We ran r2SCAN on B in an interstitial position (B(i)) in monoclinic hafnium oxide (charge +1, atom: Hf with 7 O at 2.04 to 2.19 Å and 1 B at 2.57 Å, 2.6 Å from the defect) and found that its Hf Bader charge q (ground state) is 2.62 e and its change in Hf Bader charge relative to the perfect crystal is -0.03 e.